Task: estimate the r2SCAN+D4 result for AuSiAs (space group R3m).
Answer: net magnetic moment μ 0.00 μB/atom

Task: estimate the r2SCAN+rVV10 result for InCsSBr₂ (space group #64).
Answer: net magnetic moment μ 0.00 μB/atom

Task: estimate the r²SCAN result for PbF₂ (space group #189).
Answer: net magnetic moment μ 0.00 μB/atom

Q: What does r²SCAN give for ZnPtSc (space group #62)?
A: The net magnetic moment μ is 0.00 μB/atom.